{"formula": "3-layer stack of α-In2Se3 (fourfold side down) in AbBcA CaAbC BcCaB stacking", "case": "stacking listed bottom to top, anions in uppercase", "xc": "rev-vdW-DF2 with spin-orbit coupling", "remark": "not checked against measurements; rough, as the gap is nearly or fully closed", "share of the conduction band minimum on layer 2 from the bottom [%]": 2, "share of the conduction band minimum on layer 3 from the bottom [%]": 74}